| crystal | symmetry | case | functional | result |
|---|---|---|---|---|
| c-Si | - | (C_{Si}–C_{i}) defect complex, charge 0, spin 1, about D2d symmetry, nucleus: C with 1 C at 1.42 Å and 2 Si at 1.90 Å, part of the defect and with the most spin, mean of 2 alike | r²SCAN on HSE06 geometries | Voronoi atomic spin population ρ 0.607 electrons |
| monoclinic HfO2 | P21/c, monoclinic | Hf_{i}, charge -1, spin 1/2, about C1 symmetry, nucleus: Hf with 7 O at 2.08 to 2.32 Å and 1 Hf at 2.61 Å, 2.61 Å from the atom with the most spin | DD-PBE0 on HSE06 geometries | Voronoi atomic spin population ρ 0.129 electrons |
| 4H-SiC | P63mc, hexagonal | Y_{Si}, 4H polytype, charge 0, spin 1/2, on the quasi-cubic site of Si, about Cs symmetry, nucleus: Si with 4 C at 1.86 to 1.91 Å, 1.88 Å from the atom with the most spin, mean of 3 alike | HSE06 | Voronoi atomic spin population ρ 0.001 electrons; PAW-sphere s spin population of the atom -0.003 electrons; site-projected net spin of p character (PAW sphere) -0.007 electrons; d-projected spin magnetization within the atom's PAW sphere 0.009 electrons |
| β-Si3N4 | - | Ta_{i}, charge 0, spin 1/2, about S6 symmetry, nucleus: Si with 4 N at 1.72 to 1.74 Å, 4.55 Å from the atom with the most spin, mean of 6 alike | DD-PBE0 on HSE06 geometries | Voronoi atomic spin population ρ 0.000 electrons |